{"compound": "Ir(EtCp)(chd) adsorbed on Ir(111)", "system": "chd: 1,3-cyclohexadiene", "method": "detailed balance with unit sticking on rev-vdW-DF2", "remark": "this method missed its lab check on binding energies", "desorption rate constant at 200 °C, log10(k/s⁻¹)": 5.0, "desorption rate constant at 300 °C, log10(k/s⁻¹)": 7.3, "desorption rate constant at 400 °C, log10(k/s⁻¹)": 9.0}
{"compound": "CH3I adsorbed on Si-terminated tetragonal MoSi2(112)", "method": "detailed balance with unit sticking on r2SCAN+rVV10//rev-vdW-DF2", "remark": "the same calculation in rev-vdW-DF2 missed its lab check on binding energies", "desorption rate constant at 200 °C, log10(k/s⁻¹)": 9.2, "desorption rate constant at 300 °C, log10(k/s⁻¹)": 10.1, "desorption rate constant at 400 °C, log10(k/s⁻¹)": 10.7}
{"compound": "SiH3Br adsorbed on Mo(111)", "method": "detailed balance with unit sticking on optB88-vdW//rev-vdW-DF2", "remark": "the same calculation in rev-vdW-DF2 missed its lab check on binding energies", "desorption rate constant at 200 °C, log10(k/s⁻¹)": -5.4, "desorption rate constant at 300 °C, log10(k/s⁻¹)": -1.7, "desorption rate constant at 400 °C, log10(k/s⁻¹)": 0.8}
{"compound": "Ru(dmpd)2 adsorbed on Ru(10-15)", "system": "dmpd: 2,4-dimethylpentadienyl", "method": "detailed balance with unit sticking on RPBE//rev-vdW-DF2", "remark": "the same calculation in rev-vdW-DF2 missed its lab check on binding energies; some starts fell apart, so it may be short-lived", "desorption rate constant at 200 °C, log10(k/s⁻¹)": 2.8, "desorption rate constant at 300 °C, log10(k/s⁻¹)": 5.5, "desorption rate constant at 400 °C, log10(k/s⁻¹)": 7.3}
{"compound": "Rh(MeCp)(chd) adsorbed on Rh(211)", "system": "chd: 1,3-cyclohexadiene", "method": "detailed balance with unit sticking on rev-vdW-DF2", "remark": "this method missed its lab check on binding energies", "desorption rate constant at 200 °C, log10(k/s⁻¹)": -15.0, "desorption rate constant at 300 °C, log10(k/s⁻¹)": -9.1, "desorption rate constant at 400 °C, log10(k/s⁻¹)": -5.0}
{"compound": "CO adsorbate on RuAl(100), Al-terminated", "method": "detailed balance with unit sticking on optB88-vdW//rev-vdW-DF2", "remark": "the same calculation in rev-vdW-DF2 missed its lab check on binding energies", "desorption rate constant at 200 °C, log10(k/s⁻¹)": 6.6, "desorption rate constant at 300 °C, log10(k/s⁻¹)": 8.0, "desorption rate constant at 400 °C, log10(k/s⁻¹)": 9.0}
{"compound": "HCN adsorbate on CoSi2(111), Si-terminated", "method": "detailed balance with unit sticking on RPBE//rev-vdW-DF2", "remark": "the same calculation in rev-vdW-DF2 missed its lab check on binding energies", "desorption rate constant at 200 °C, log10(k/s⁻¹)": 10.2, "desorption rate constant at 300 °C, log10(k/s⁻¹)": 11.4, "desorption rate constant at 400 °C, log10(k/s⁻¹)": 12.2}
{"compound": "CH3I adsorbed on N-terminated ε-TaN(10-11)", "method": "detailed balance with unit sticking on RPBE//rev-vdW-DF2", "remark": "the same calculation in rev-vdW-DF2 missed its lab check on binding energies", "desorption rate constant at 200 °C, log10(k/s⁻¹)": 7.7, "desorption rate constant at 300 °C, log10(k/s⁻¹)": 8.9, "desorption rate constant at 400 °C, log10(k/s⁻¹)": 9.8}
{"compound": "cyclo[C(CH3)(SiH3)CHCHCHCH] on the Si termination of PtSi(011) (axis setting b < a < c)", "method": "detailed balance with unit sticking on rev-vdW-DF2", "remark": "this method missed its lab check on binding energies", "desorption rate constant at 200 °C, log10(k/s⁻¹)": 0.0, "desorption rate constant at 300 °C, log10(k/s⁻¹)": 3.2, "desorption rate constant at 400 °C, log10(k/s⁻¹)": 5.5}
{"compound": "AlI3 on Al/Rh-terminated RhAl(110)", "method": "detailed balance with unit sticking on r2SCAN+rVV10//rev-vdW-DF2", "remark": "the same calculation in rev-vdW-DF2 missed its lab check on binding energies; some starts fell apart, so it may be short-lived", "desorption rate constant at 200 °C, log10(k/s⁻¹)": -17.6, "desorption rate constant at 300 °C, log10(k/s⁻¹)": -11.6, "desorption rate constant at 400 °C, log10(k/s⁻¹)": -7.5}
{"compound": "MeCpH adsorbed on Sc/Si-terminated ScSi(010) (axes c < a < b)", "system": "MeCpH: 1-methylcyclopentadiene", "method": "detailed balance with unit sticking on r2SCAN+rVV10//rev-vdW-DF2", "remark": "the same calculation in rev-vdW-DF2 missed its lab check on binding energies", "desorption rate constant at 200 °C, log10(k/s⁻¹)": 1.5, "desorption rate constant at 300 °C, log10(k/s⁻¹)": 4.3, "desorption rate constant at 400 °C, log10(k/s⁻¹)": 6.3}
{"compound": "CH3CCH on Al/Co-terminated CoAl(110)", "method": "detailed balance with unit sticking on RPBE//rev-vdW-DF2", "remark": "the same calculation in rev-vdW-DF2 missed its lab check on binding energies", "desorption rate constant at 200 °C, log10(k/s⁻¹)": -3.0, "desorption rate constant at 300 °C, log10(k/s⁻¹)": 0.5, "desorption rate constant at 400 °C, log10(k/s⁻¹)": 3.0}